DFT results

rhombohedral BaTiO3 (space group R3m), Cd on Ba's site; r²SCAN with HSE06 band edges (remark: the carriers may be the host's own; a charge may not be stable; the host's gap is unsure; the carriers probably lie mostly on the host's atoms); transition level above valence band (+2/0) 0.74 eV; transition level below conduction band (+2/0) 3.22 eV